First-principles data

- near-interfacial V_O defect with one F atom added, a-HfO2 on a-SiO2, 1.2 Å into the amorphous HfO2 from interface 1: DFT-r2SCAN (remark: one site in one model; a nearby site is lower; a lower state of another sort isn't counted; a lower structure may be missing; includes a wider rearrangement of the stack; not checked against measurements) EB, positive when bound, relative to interstitial F 4.7 Å deep in amorphous HfO2, EF = E_VBM of amorphous HfO2 2.05 eV